MACE-MPA-0 (machine-learned potential) predicts that a (10-11)-oriented surface of rhombohedral Ag2Al2Cu in R-3m (film thickness 9.9 Å) (remark: doubtful: the cells may differ in a second way, such as a distortion that only some of them made, so their differences needn't come from the stated change) has a surface energy of 0.85 J/m2. r²SCAN gives a neutral Sn interstitial in Sc2SnN in P63/mmc (32-atom cell) a density of states within about 0.4 eV of the Fermi level of 0.387 states/eV per atom. r²SCAN gives corundum-type gallium oxide a formation energy of -2.10 eV/atom. In experiments on Ga2O3 (β, C2/m), the formation enthalpy is -260.3 kcal/mol (298 K). r2SCAN+D3(BJ)+SOC gives tetragonal AlPd3Pt4 in I4/mmm a density of states within about 0.4 eV of the Fermi level of 0.899 states/eV per atom. GGA-PBEsol gives trigonal Co2Cu3Ni in P3m1 a density of states within about 0.4 eV of the Fermi level of 0.904 states/eV per atom, a spin polarisation near the Fermi level of -47.12 % and a largest spin moment on one atom of 1.645 μB. HSE predicts that CuAgAl2S2Te2 in P1 has a formation energy of -0.68 eV/atom. r²SCAN predicts that a (110)-oriented surface of cubic FeRuSnZr in F-43m (film thickness 4.4 Å) has a surface energy of 1.58 J/m2. vdW-DF predicts that a neutral vacant iridium site (Va_{Ir}) in rhombohedral Ca2Ir3Si in R-3m (24-atom simulation cell, with respect to the elemental phases) (remark: doubtful: it includes the strain energy of another functional's geometry) has a formation energy of 1.32 eV. rev-vdW-DF2 predicts that the (110) surface of La3Pt3P2 in Cmcm (7.8 Å film) has a density of states within about 0.2 eV of the Fermi level of 0.635 states/eV per atom. WC gives a (101)-oriented surface of tetragonal BaCaPt in P4/nmm (film thickness 12.2 Å) a calculated band gap of 0.00 eV. r²SCAN predicts that phosphorus substituting for magnesium (P_{Mg}) in güggenite (Cu2MgO3) (with 12.5% phosphorus) has a lattice constant a of 4.046 Å, a lattice constant b of 9.439 Å, a lattice constant c of 3.104 Å, a mean distance from the doped site to its 6 nearest neighbours of 1.745 Å and a change in volume per atom of -0.754 %. MACE-MPA-0 (machine-learned potential) predicts that a neutral vacant zirconium site (Va_{Zr}) (site 1 of 3) in tetragonal Cu3Zr5 in P4/mmm (32-atom supercell, Zr-rich conditions) has a formation energy of 1.70 eV. HSE gives a (100)-oriented surface of tetragonal Ir8Mo in I4/mmm (film thickness 8.1 Å) a work function of 4.63 eV. GGA-PBEsol gives a neutral Ti vacancy (15-fold site) in Ti6Ni7 in R-3m (52-atom cell, Ti-rich) a formation energy of 3.00 eV. MS0 predicts that monoclinic ordered Ag2HgSi0.5Ge0.5S4 in Pm (remark: doubtful: it includes the strain energy of another functional's geometry) has a formation energy of -0.28 eV/atom. r²SCAN predicts that Cd substituting for In in InAl4P5 in I-4m2 (1 in 5) (remark: doubtful: the moment doesn't fit the electron count, so bands are partly filled on this k-mesh) has a net spin moment of the cell of 0.834 μB and a largest spin moment on one atom of 0.066 μB.